First-principles data

Within r2SCAN+rVV10, β-phase Si₃N₄(101̄0) with 4.5 NH₂ and 4.5 NH per nm² and 4.5 HCl per nm² adsorbed on it (1.32 nm² cell) is found to have a mean Bader charge before modification of surface N bonded to 1 H of the added atoms of -1.57 e and a mean net atomic charge (Bader) after modification, surface N with 1 added H neighbors of -1.50 e.